DFT results

Q: What does transition-state theory on HSE06-D3(BJ)//r2SCAN+rVV10 give for (cyclopentadienyl)tris(dimethylamido)hafnium adsorbed on a full inhibitor layer of 1,2,4-triazole (bound by triazole + NH2* → C2H2N3* + NH3; 3.4 per nm²), less one molecule per cell, on amorphous Si3N4, surface groups: 4.3 NH2/nm² + 4.3 NH/nm² (1.16 nm² slab cell, gas phase at 10 Pa) (remark: not checked against measurements; one patch of a glass that a learned potential made; the slab has a lower form; with estimated vibrations)?
A: The log10 of the equilibrium fractional coverage by the intact molecule, ignoring reactions (250 °C) is -4.2.

Q: What does r2SCAN+rVV10 give for a Mo atom (in Cl2Mo; bonded to 2 Cl, and to 4 W of the surface) of reacted MoOCl4 (split into Cl2Mo (on W), O (on W) and 2 × Cl (on W)) on pristine tungsten (110) substrate (at a coverage of 0.88/nm²) (remark: other products may be lower)?
A: The bond length Mo-Cl is 2.40 Å, the shortest bond length Mo-W (to the surface) is 2.44 Å, the longest bond length Mo-W (to the surface) is 3.21 Å and the height above the adsorbate-free surface's top heavy atom is 2.0 Å.

Q: What does PW6B95-D3(BJ)//ωB97X-D3(BJ) give for the gas-phase ligand exchange MoO2F2 + SiH3N(CH3)2 → MoO2(N(CH3)2)F + SiH3F (remark: not checked against measurements)?
A: The reaction enthalpy at 298 K is -66.6 kJ/mol.

Q: What does rev-vdW-DF2//r2SCAN+rVV10 give for ZnMe2 adsorbed on Si(100)-(2×1), with one Cl on each dimer atom (coverage 0.85 per nm², reacted: split into ZnCH3Cl (with Cl from the surface, unbound) and CH3 (on Si), 1 Zn-C bond opened) (remark: not checked against measurements; other products may be lower)?
A: The reactive adsorption energy from the gas (negative if exothermic) is -1.02 eV.